EuCd2SbAs [P3m1], 1:1 superlattice
functional: LDA
net magnetic moment μ: 1.39 Bohr magnetons per atom

BaCaZr2O6 [Amm2]
functional: LAK
remark: doubtful: it includes the strain energy of another functional's geometry
E_f: -3.58 eV/atom

NiSO, sheet, two layers, turned 180°, O over Ni
functional: rev-vdW-DF2
remark: doubtful
electron work function: 5.40 eV

Sc2Ta2AuAg [Cm]
functional: PBEsol
density of electronic states g(E) within roughly 0.4 eV on either side of the Fermi level: 0.687 states/eV per atom

VS2, sheet, two layers, turned 180°, S over V
functional: r2SCAN
net magnetic moment μ: 0.32 Bohr magnetons per atom

Zn2SeS [Pmn21]
functional: SevenNet-l3i5 (machine-learned potential)
volume per atom: 22.0 Å3/atom

TiFeSn [F-43m]
functional: LDA
remark: doubtful: it includes the strain energy of another functional's geometry
E_f: -0.13 eV/atom

NiBr2, freestanding sheet, double layer, interlayer rotation 180°, Br over a subsurface Br site
functional: PBE+D3(BJ)
largest atomic spin magnetic moment: 1.369 μ_B
interlayer binding energy Eb of the two sheets: 0.243 J/m2

Ga4SbPAs2 [Pc], 2:2 superlattice
functional: PBEsol
E_f: -0.26 eV/atom

FeNiB2 [Pmc21]
functional: PBEsol
length of lattice vector a: 3.043 Å
lattice constant b: 3.907 Å
c: 5.196 Å
density ρ: 7.319 g/cm³
⟨dNN⟩: 1.953 Å
mean separation ⟨d⟩ between nickel and its 7 closest neighbors: 2.116 Å

TiVMo [Imma]
functional: WC
density of electronic states g(E) within roughly 0.4 eV on either side of the Fermi level: 0.988 states/eV per atom

Sb2SeTe2, sheet, two layers, turned 180°, Se over a deeper Te
functional: PBE+D3(BJ)
interlayer binding energy Eb of the two sheets: 0.416 J/m2

ZrS2, freestanding sheet, double layer, interlayer rotation 180°, S over a subsurface S site
functional: SevenNet-0+D3(BJ) (machine-learned potential)
interlayer binding energy Eb of the two sheets: 0.394 J/m2

HfZrCN [Pm], 2 + 2 superlattice
functional: r2SCAN
density ρ: 9.971 g/cm³
⟨dNN⟩: 2.284 Å
length of lattice vector a: 5.650 Å
lattice constant b: 3.268 Å
c: 10.83 Å
β (conventional cell): 99.96 deg

Pd2SiGe [Pmc21], 1:1 superlattice
functional: PET-OMAD-S (machine-learned potential)
volume per atom: 15.2 Å3/atom

HfZrV2Re2 [Pmma], 2:2 superlattice
functional: BLYP
calculated electronic band gap: 0.00 eV